compound  case  method  remark  ΔG°(25 °C) [kJ/mol]
aqueous conversion of [ZnCl2(H2O)2] (tetrahedral, singlet) to [ZnCl2(H2O)4] (octahedral, singlet)  balanced by liquid water  ωB97M-V/SMD//B3LYP-D4 with no outer waters  not checked against measurements  21.3
aqueous conversion of [MoO2(H2PO4)2(H2O)2] (distorted octahedral, singlet, ligand bound by 2 phosphoryl O, protonated at phosphoryl O ×4) to [MoO2(H2PO4)(H3PO4)(OH)(H2O)] (octahedral, singlet, ligand bound by 2 phosphoryl O, protonated at phosphoryl O ×5)  balanced by liquid water; ligand, in any protonation state: phosphate  PBE0-D3(BJ)/SMD//B3LYP-D4 with no outer waters  not checked against measurements  -12.5
the aqueous conversion of [Cu(H2PO4)(H2O)3] (roughly tetrahedral, singlet, ligand bound by 1 phosphoryl O, protonated at phosphoryl O ×2) to [Cu(H2PO4)(H2O)2] (T-shaped, singlet, ligand bound by 1 phosphoryl O, protonated at phosphoryl O ×2)  balanced by liquid water; ligand, in any protonation state: phosphate  LC-ωPBE-D3(BJ)/SMD//B3LYP-D4 with no outer waters  not checked against measurements  -16.6
the aqueous conversion of [Sn(CH3N5)(OH)(H2O)2]⁺ (distorted seesaw, singlet, ligand bound by 1 ring N, protonated at ring N) to [Sn(CH3N5)(OH)(H2O)]⁺ (trigonal pyramidal, singlet, ligand bound by 1 ring N, protonated at ring N)  balanced by liquid water; ligand, in any protonation state: 5-aminotetrazolate  PBE0-D3(BJ)/SMD//B3LYP-D4 with no outer waters  not checked against measurements  -2.9
aqueous conversion of [Ru(NH2OH)2(H2O)4]³⁺ (octahedral, doublet, ligand bound by 1 O on N and 1 amine N, protonated at O on N and amine N) to [Ru(NH2OH)2(H2O)4]³⁺ (octahedral, doublet, ligand bound by 2 amine N, protonated at O on N ×2)  ligand, in any protonation state: hydroxylamine  ωB97M-V/SMD//B3LYP-D4 with no outer waters  not checked against measurements  4.3
aqueous conversion of [Pb(C3H4N2)(H2O)5]²⁺ (pentagonal pyramidal, singlet, ligand bound by 1 ring N, protonated at ring N) to [Pb(C3H4N2)(H2O)4]²⁺ (square pyramidal, singlet, ligand bound by 1 ring N, protonated at ring N)  balanced by liquid water; ligand, in any protonation state: pyrazole  ωB97M-V/SMD//B3LYP-D4 with 12 explicit outer waters and a learned potential's vibrations  not checked against measurements; unsure by about 10 kJ/mol  12.0
aqueous conversion of [WO2(C2O4)(OH)(H2O)]⁻ (distorted octahedral, singlet, ligand bound by 2 carboxyl O) to [WO2(C2O4)(OH)]⁻ (trigonal bipyramidal, singlet, ligand bound by 2 carboxyl O)  balanced by liquid water; ligand, in any protonation state: oxalate  PBE0-D3(BJ)/SMD//B3LYP-D4 with no outer waters  not checked against measurements  2.3
aqueous conversion of [Bi(C2H6O7P2)(H2O)6]⁺ (dodecahedral, singlet, ligand bound by 2 phosphoryl O, protonated at alcohol O and phosphoryl O ×2) to [Bi(C2H6O7P2)(H2O)5]⁺ (pentagonal bipyramidal, singlet, ligand bound by 2 phosphoryl O, protonated at alcohol O and phosphoryl O ×2)  balanced by liquid water; ligand, in any protonation state: 1-hydroxyethane-1,1-diphosphonate  ωB97M-V/SMD//B3LYP-D4 with no outer waters  not checked against measurements  -8.6
aqueous conversion of [HfCl(OH)2(H2O)4]⁺ (pentagonal bipyramidal, singlet) to [HfCl(OH)2(H2O)5]⁺ (dodecahedral, singlet)  balanced by liquid water  r²SCAN-D4/SMD//B3LYP-D4 with no outer waters  not checked against measurements  15.2
aqueous conversion of [RuO2F(OH)2]⁻ (trigonal bipyramidal, singlet) to [RuO2F(OH)2]⁻ (trigonal bipyramidal, triplet)  -  PBE0-D3(BJ)/SMD//B3LYP-D4 with no outer waters  not checked against measurements; a closed shell was kept, though an open one is lower  -8.7
the aqueous conversion of [Bi(C3H4N2)(H2O)7]³⁺ (dodecahedral, singlet, ligand bound by 1 ring N, protonated at ring N) to [Bi(C3H4N2)(H2O)5]³⁺ (pentagonal pyramidal, singlet, ligand bound by 1 ring N, protonated at ring N)  balanced by liquid water; ligand, in any protonation state: imidazole  LC-ωPBE-D3(BJ)/SMD//B3LYP-D4 with no outer waters  not checked against measurements  -1.8
the aqueous conversion of [Pb(NH3)2(H2O)2]²⁺ (distorted seesaw, singlet) to [Pb(NH3)2(H2O)]²⁺ (trigonal pyramidal, singlet)  balanced by liquid water  PBE0-D3(BJ)/SMD//B3LYP-D4 with no outer waters  not checked against measurements  1.8